formula; symmetry; case; functional; computed min. direct gap [eV]
rhombohedral KNaLiAs; No. 160; cell parameters taken from KNaLiP; HSE06; 0.539